Calculated properties

At the PBEsol level, Cu₇Pt₂ [P3̄1m, no. 162] shows a B0 of 194 GPa. At the r²SCAN level, GeO₆Si₂ [C222, no. 21] ((001) in-plane biaxial strain of +0.8%) shows a CBM effective mass of 0.54 m0. According to PET-OMat-S (machine-learned potential), NaMnSb2 [P4/nmm] (remark: without LO-TO splitting) has a highest-frequency Γ mode without LO–TO splitting of 212 1/cm. At the LDA+SOC level, Al₈Ir₃Pt₂Rh₃ [Fmm2, no. 42] (Fmm2-type order, 43% pairs of dissimilar atoms) (remark: doubtful: it includes the strain energy of another functional's geometry) shows an energy measured from that of the Fmm2 ordering with an unlike-pair fraction of 57% of -1.619 meV atom⁻¹.